Calculated properties

r2SCANh predicts that FeAu(CO3)2 [P-1] has a theoretical least direct gap of 1.89 eV and a density of 5.22 g/cm³. r2SCANh predicts that Na4Ga2SnO7 [P2_1] has a theoretical least direct gap of 3.62 eV, a theoretical band gap with spin-orbit coupling of 3.62 eV, a density of 3.93 g/cm³ and an energy above competing phases of 96 meV/atom. r2SCAN predicts that AlPO4 (aluminum phosphate) [Cc] has a theoretical least direct gap of 6.37 eV. PBE gives Cs4Ca4Br7Cl5 [Pm] a theoretical least direct gap of 4.66 eV. PBE gives Na4In3I13 [R3m] a theoretical least direct gap of 2.47 eV. r2SCAN+U gives MnCrO3 [Cc] a theoretical least direct gap of 1.13 eV. HSE06 predicts that CdAl2SeS3 [R-3m] has a theoretical least direct gap of 2.89 eV. HSE06 predicts that InTe2O5F [C222_1] has a theoretical least direct gap of 4.80 eV. r2SCAN+rVV10 predicts that NaLaCl4 [P3] (nonmagnetic calculation) has a theoretical least direct gap of 4.43 eV. HSE06 predicts that LiBiO2 [P4/nmm] has a theoretical least direct gap of 1.68 eV. HSE06 gives K3AgO2 [P4_2/mcm] a theoretical least direct gap of 2.92 eV and a density of 3.47 g/cm³. Experiment gives K3AgO2 (P212121) a density of 3.45 g/cm³ (single crystal). r2SCAN+U predicts that CsFe3F10 [P4/mmm] has a theoretical least direct gap of 3.87 eV. HSE06 gives BiAsPoS2 [P2_1/c] a theoretical least direct gap of 1.53 eV. r2SCAN+rVV10 predicts that β-thorium tetrachloride (nonmagnetic calculation) has a theoretical least direct gap of 4.20 eV. HSE06 predicts that ScP (scandium phosphide) [F-43m] has a theoretical least direct gap of 2.43 eV and a density of 2.43 g/cm³. Measurements on ScP (Fm-3m) find a band gap of 1.1 eV (p to d gap). Measurements on ScP (NaCl type, Fm-3m) find a density of 3.365 g/cm³ (powder, x-ray density). HSE06 predicts that K2HfBr6 (potassium hexabromohafnate) [I4/m] has a theoretical least direct gap of 4.44 eV.